BaGeAs in P-6m2, (11-20) surface, 18.3 Å film / r²SCAN+SOC / vacuum work function 3.24 eV
CdHgTe2, Ga_Hg defect in a sheet, 1 out of 8 / AM05 (remark: doubtful) / vacuum work function 4.08 eV
Ni2Ga2Al, (11-20) film, about 8 Å thick (on the ordered crystal's own axes), with Si for the outermost Al / DFT (PBEsol) / vacuum work function 4.89 eV
MnNi4Ge, (100) film, about 11 Å thick (on the ordered crystal's own axes) / DFT (r2SCAN) (remark: doubtful) / vacuum work function 4.34 eV
Ba7Sr4Ca, (10-10) film, about 12 Å thick (on the ordered crystal's own axes), with Rb for the outermost Ba / DFT (r2SCAN) / vacuum work function 2.20 eV
rhombohedral Pd3Se2 (0001) surface in #155, thickness t = 13.0 Å / optB88-vdW / vacuum work function 5.27 eV
tetragonal Sr2YCu3O6 (101) surface in #123, thickness t = 7.1 Å / hybrid DFT (HSE06) / vacuum work function 3.64 eV
tetragonal Hf4AlP (100) surface in #97, thickness t = 16.3 Å / HISS / vacuum work function 3.05 eV
orthorhombic Sc2ZnN (001) surface in #63, thickness t = 6.6 Å / DFT (r2SCAN) / vacuum work function 3.43 eV
orthorhombic CaNiGa2 (001) surface in #63, thickness t = 13.8 Å / r²SCAN+rVV10 / vacuum work function 4.22 eV
Hf2Au8Zn in Immm, (001) surface, 6.3 Å film / DFT (PBEsol) (remark: doubtful) / vacuum work function 4.52 eV
Li8Pb3 in C2/m, (110) surface, 4.0 Å film / r²SCAN+rVV10+SOC / vacuum work function 2.86 eV
tetragonal TiV3 (101) surface in #129, thickness t = 8.7 Å / HSE03 / vacuum work function 3.64 eV
RbPdF6, (11-20)-oriented film, thickness t ≈ 8 Å (ordered-cell indices), Br substitution at the outermost F sites / hybrid DFT (HSE06) / vacuum work function 6.50 eV
tetragonal Ti2MoAl (110) surface in #123, thickness t = 9.1 Å / r²SCAN+SOC / vacuum work function 4.62 eV
monoclinic Ni3Cu4 (100) surface in #12, thickness t = 5.4 Å / DFT (PBEsol) / vacuum work function 4.54 eV